First-principles data

F_P point defect in unsupported 1L black phosphorus; HSE06 (remark: such sites, shapes and spins missed their lab check); Bader charge of the F atom (charge -1) -0.85 e
substitutional Ni on the Si sublattice at the Σ5 (310)/[001] STGB in fluorite NiSi₂, one antisite atom per 0.92 nm²; r²SCAN (remark: not checked against measurements); segregation energy from a substitutional site in bulk NiSi2 (negative if bound) (most stable site) 0.26 eV
the gas-phase dissociation CF3CH2CF3 → CF3CH2 + CF3, parent molecule: 1,1,1,3,3,3-hexafluoropropane; PBE0-D3(BJ)//ωB97X-D3(BJ) (remark: not checked against measurements); bond dissociation energy at 0 K 3.99 eV
SiHCH₃(a) → SiCH₃(a) + H(a) on the Si-terminated (101̄2) face of TaSi₂; harmonic transition-state theory on rev-vdW-DF2 (remark: this method missed its lab check on barriers); log10 of the backward rate constant in s⁻¹ (300 °C, per site at unit coverages) 11.0
Pt5Al3 (Pbam), r2SCAN structure, axes c < a < b; r²SCAN; ballistic conductance per area (across the (111) plane) 0.351 ×10¹⁵ S/m²
a-InGaZnO₄ cooled at a rate of 3 × 10¹² K/s, Ga atom (bonded to 4 O; to 5 O without the defect; 2.33 Å from the defect) at an O vacancy (charge +2; the missing O was bonded to 2 Ga and 2 Zn; nearest metals Ga at 2.1 Å, Zn at 2.2 Å, Zn at 2.3 Å, Ga at 2.3 Å and In at 3.4 Å); HSE06 on r2SCAN geometries (remark: such values missed their lab check; a learned potential made the glass); quadrupole coupling C_Q of ⁷¹Ga 20.2 MHz
F₂ on am-SiO₂ with a surface Si-CH₃ concentration of 4.1×10¹⁴ cm⁻², coverage 0.69 per nm², reacted: split into F (on Si) and CH3F (with CH3 from the surface, unbound), 1 F-F bond opened; r2SCAN+rVV10 (remark: not checked against measurements; one small patch, and a learned potential made the glass; other products may be lower); reactive adsorption energy from the gas (negative if exothermic) -6.45 eV
gas-phase Cl/N(CH₃)₂ exchange between TaCl₅ and Al(N(CH₃)₂)3 yielding Ta(N(CH₃)₂)Cl₄ and Al(N(CH₃)₂)2Cl; ωB97M-V//ωB97X-D3(BJ); Eckart tunneling factor at the highest transition state (100 °C) 1; Eckart tunneling factor at the highest transition state (200 °C) 1; Eckart tunneling factor at the highest transition state (300 °C) 1; Eckart tunneling factor at the highest transition state (400 °C) 1
a free-standing (-101) film of 8 cation layers cut from monoclinic (P21/c) Hf0.5Zr0.5O2, Hf and Zr in alternate planes, with 1 H2O taken up on each face per 35 Å² cell; LDA on r2SCAN+rVV10 geometries (remark: not checked against measurements; sensitive to the arrangement of H); magnitude of the difference between its faces' vacuum levels 0.00 eV
H–Si(110) (every top-layer Si singly H-terminated), reaction AsH3 → AsH2* + H* (opening one of the surface's Si-Si bonds), 1.25 nm² cell; r2SCAN+rVV10; As-Si distance at the transition state (a bond that the reaction forms) 2.36 Å; H-Si distance at the transition state (a bond that the reaction forms) 2.29 Å; As-H distance at the transition state (a bond that the reaction breaks) 1.54 Å; Si-Si distance at the transition state (a bond that the reaction breaks) 3.74 Å; lower bound on the transition state's imaginary frequency 418 cm-1
MoO₂(NH₂)Br* → MoO₂(NH₂)* + Br* on the Mo/N-terminated β-Mo₂N(001) surface; optB88-vdW//rev-vdW-DF2 (remark: this method puts whole depositions too far uphill); reaction energy (each species adsorbed separately) 0.22 eV
(1̄11) surface of β-ZrF₄, reaction Zr* + 4 F* + CH4(g) → Zr vacancy + ZrF3(CH3)(g) + HF(g) at a top Zr atom (originally bonded to 6 F), 1.80 nm² cell; RPBE//r2SCAN+rVV10 (remark: r2SCAN+rVV10 missed its lab check on which materials etch); overall reaction energy per atom removed 2.84 eV
P42/nmc tetragonal Hf₀.₅Zr₀.₅O₂, Be on 6.25% of cation sites, compensating O vacancies on 3.12% of O sites, stress-free, one quasi-random Hf15Zr15Be2O62 cell; PBEsol (remark: not checked against measurements); shortest edge of the pseudocubic cell 5.045 Å; middle edge of the pseudocubic cell 5.055 Å; longest edge of the pseudocubic cell 5.141 Å
6-atom Al cluster on bare W-terminated WC(0001), unreacted with the surface; PBEsol (remark: the same calculation in r2SCAN+rVV10 missed its lab check; a much lower form may have been missed; a larger cell may hold a lower, longer shape; the heaped form may be barely stable, or a saddle); energy of the heaped or upright form less the flat-lying form 3.45 eV
monoclinic (P21/c) Hf0.5Zr0.5O2 with Co on 9.38% of the cation sites and compensating vacancies on 4.69% of the O sites, stress-free, one quasi-random Zr15Hf14Co3O61 cell; r2SCAN+rVV10; mean Born effective charge of Co 2.24 e; mean Born effective charge of Hf 5.08 e; mean Born effective charge of Zr 5.20 e; mean Born effective charge of O -2.56 e
an isolated pair of neutral Na and Y atoms, lowest electronic state found, relative to the separate atoms; scalar-relativistic ωB97M-V (remark: not checked against measurements); interaction energy (0.2 Å apart) 8176.0 eV; interaction energy (0.25 Å apart) 5110.6 eV; interaction energy (0.3 Å apart) 3337.9 eV; interaction energy (0.35 Å apart) 2276.6 eV; interaction energy (0.4 Å apart) 1618.5 eV; interaction energy (0.45 Å apart) 1191.8 eV